Computed values

optB88-vdW run on ClCs4I4Tl (space group I4) (remark: doubtful: it includes the strain energy of another functional's geometry) finished: mixing energy relative to Cs4TlCl5 and Cs4TlI5 in the I4 structure = 6.702 meV/atom